DFT results

PBEsol gives NaZnAs (P4/nmm, tetragonal) (-2.25% biaxial strain in (001), no Poisson relaxation) a strain energy E_s of 8.653 meV per atom and a mean in-plane stress σ_∥ (positive = tensile) of -2.972 GPa.
PBEsol gives rock-salt PbSe (uniaxial strain ∥ [001]: -3%) a strain energy E_s of 12.54 meV per atom and a uniaxial stress (tension positive) of -4.949 GPa.
bond-order (force field) predicts that zinc-blende CdTe (F4̄3m, cubic) (+0.5% biaxial strain parallel to (001)) has a strain energy E_s of 0.253 meV per atom and a mean in-plane stress σ_∥ (positive = tensile) of 0.238 GPa.
CHGNet 0.3.0+D3(BJ) (machine-learned potential) gives BaAlGeH (P3m1, trigonal) (-1% biaxial strain parallel to (0001)) a strain energy E_s of 1.234 meV per atom and a mean in-plane stress σ_∥ (positive = tensile) of -0.891 GPa.
PET-MAD-S 1.6 (machine-learned potential) gives 1T-LiTiS₂ (P3̄m1, trigonal) (+1.6% biaxial strain parallel to (112̄0)) a strain energy E_s of 3.667 meV per atom and a mean in-plane stress σ_∥ (positive = tensile) of 2.283 GPa.
PBEsol gives TiSi₂C₃ (I4̄m2, tetragonal) (-1% biaxial strain parallel to (001)) a strain energy E_s of 2.536 meV per atom and a mean in-plane stress σ_∥ (positive = tensile) of -3.503 GPa.
MEAM (force field) predicts that face-centered cubic Ir (-1.5% biaxial strain parallel to (001)) has a strain energy E_s of 13.37 meV per atom and a mean in-plane stress σ_∥ (positive = tensile) of -10.38 GPa.
r2SCAN predicts that YSeH (P6̄m2, hexagonal) (uniaxial strain ∥ [112̄0]: +1.6%) has a strain energy E_s of 2.019 meV per atom and a uniaxial stress (tension positive) of 2.465 GPa.